Calculated properties

ωB97M-V//ωB97X-D3(BJ) gives the gas-phase silylation WH2Cp2 + Si2H6 → WH(SiH3)Cp2 + SiH4 (remark: not checked against measurements) a ΔH<sub>rxn</sub> at 298 K of -38.5 kJ/mol, a molar Gibbs energy change on reaction at 100 °C and a pressure of 1 bar of -31.3 kJ/mol, a molar Gibbs energy change on reaction at 200 °C and a pressure of 1 bar of -29.0 kJ/mol, a molar Gibbs energy change on reaction at 300 °C and a pressure of 1 bar of -26.5 kJ/mol and a molar Gibbs energy change on reaction at 400 °C and a pressure of 1 bar of -24.0 kJ/mol.
ωB97M-V//ωB97X-D3(BJ) predicts that the gas-phase oxidative addition RhH(CO)3 + H2 → RhH3(CO)3 (remark: this method missed its lab check on transition metals' reaction enthalpies) has a ΔH<sub>rxn</sub> at 298 K of -21.9 kJ/mol, a molar Gibbs energy change on reaction at 100 °C and a pressure of 1 bar of 26.4 kJ/mol, a molar Gibbs energy change on reaction at 200 °C and a pressure of 1 bar of 39.7 kJ/mol, a molar Gibbs energy change on reaction at 300 °C and a pressure of 1 bar of 53.1 kJ/mol and a molar Gibbs energy change on reaction at 400 °C and a pressure of 1 bar of 66.5 kJ/mol.
rev-vdW-DF2//PBE0-D3(BJ) predicts that the gas-phase reaction Ni(EtCp)2 → Ni(EtCp)(CH3) + cyclo[C(CH2)CHCHCHCH] (remark: not checked against measurements) has an enthalpy of reaction at 298 K of 246.1 kJ/mol.
ωB97M-V//PBE0-D3(BJ) gives the gas-phase reaction Rh(EtCp)(CO)2 → Rh(EtCp)(CO) + CO (remark: not checked against measurements; a ground state's spin is unsure) an enthalpy of reaction at 298 K of 207.2 kJ/mol.
PBE0-D3(BJ) gives the gas-phase reaction La(iPrCp)3 + HF → La(iPrCp)2F + iPrCpH (remark: not checked against measurements) an enthalpy of reaction at 298 K of -11.2 kJ/mol and an entropy of reaction, ΔS<sub>rxn</sub> (T = 298 K, P = 1 bar) of 71 J/(mol K).
CCSD(T)//PBE0-D3(BJ) gives the gas-phase reaction AlHI2 → AlHI + I (remark: not checked against measurements) an enthalpy of reaction at 298 K of 338.3 kJ/mol.
PBE0-D3(BJ) gives the gas-phase reaction WO2Br2 → WOBr2 + O (remark: not checked against measurements; a ground state's spin is unsure) an enthalpy of reaction at 298 K of 656.8 kJ/mol and a ΔS<sub>reaction</sub> (T = 298 K, P = 1 bar) of 159 J/(mol K).
ωB97M-V//ωB97X-D3(BJ) gives the gas-phase ligand exchange InCp + Al(CH3)3 → In(CH3) + Al(CH3)2Cp (remark: not checked against measurements) a ΔH<sub>rxn</sub> at 298 K of 99.7 kJ/mol, a molar Gibbs energy change on reaction at 100 °C and a pressure of 1 bar of 97.0 kJ/mol, a molar Gibbs energy change on reaction at 200 °C and a pressure of 1 bar of 96.3 kJ/mol, a molar Gibbs energy change on reaction at 300 °C and a pressure of 1 bar of 95.5 kJ/mol and a molar Gibbs energy change on reaction at 400 °C and a pressure of 1 bar of 94.8 kJ/mol.
PW6B95-D3(BJ)//ωB97X-D3(BJ) predicts that the gas-phase reaction CH3CH2SH + Si(OCH3)(OSiH3)3 → CH3OH + Si(OSiH3)3(SCH2CH3) (second reactant: a molecular model of a methoxy group; surface modeled: silica) (remark: not checked against measurements) has a ΔH<sub>rxn</sub> at 298 K of 53.4 kJ/mol.
PBE0-D3(BJ) gives the gas-phase reaction BMe2(NEtMe) → BMe2(NHMe) + C2H4 (remark: not checked against measurements) an enthalpy of reaction at 298 K of 85.6 kJ/mol and an entropy of reaction, ΔS<sub>rxn</sub> (T = 298 K, P = 1 bar) of 162 J/(mol K).
rev-vdW-DF2//PBE0-D3(BJ) predicts that the gas-phase reaction SiCl2 → SiCl + Cl has an enthalpy of reaction at 298 K of 435.2 kJ/mol.
RPBE//PBE0-D3(BJ) gives the gas-phase reaction Al(C2H5)2(CH3O) → AlH(C2H5)(CH3O) + C2H4 (remark: the same calculation in ωB97M-V missed its lab check) an enthalpy of reaction at 298 K of 96.7 kJ/mol.
PW6B95-D3(BJ)//ωB97X-D3(BJ) gives the reaction of RhCl3 with HI to form RhCl2I and HCl in the gas phase (remark: the same calculation in ωB97M-V missed its lab check on transition metals' reaction enthalpies; a ground state's spin is unsure) a ΔH<sub>rxn</sub> at 298 K of -66.8 kJ/mol.
PBE0-D3(BJ) predicts that the gas-phase reaction TiCp2Me2 + H2 → TiCpHMe2 + CpH (remark: not checked against measurements) has an enthalpy of reaction at 298 K of 161.3 kJ/mol and an entropy of reaction, ΔS<sub>rxn</sub> (T = 298 K, P = 1 bar) of 98 J/(mol K).
r2SCAN-D4//ωB97X-D3(BJ) gives the gas-phase ligand exchange SiH3N(CH3)2 + Al(N(CH3)2)3 → SiH2(N(CH3)2)2 + AlH(N(CH3)2)2 (remark: not checked against measurements) a ΔH<sub>rxn</sub> at 298 K of 8.4 kJ/mol.
PW6B95-D3(BJ)//ωB97X-D3(BJ) gives the reaction InCl<sub>3</sub>(g) + SiH<sub>3</sub>N(CH<sub>3</sub>)<sub>2</sub>(g) → In(N(CH<sub>3</sub>)<sub>2</sub>)Cl<sub>2</sub>(g) + SiH<sub>3</sub>Cl(g) (ligand exchange) (remark: not checked against measurements) a ΔH<sub>rxn</sub> at 298 K of 47.7 kJ/mol.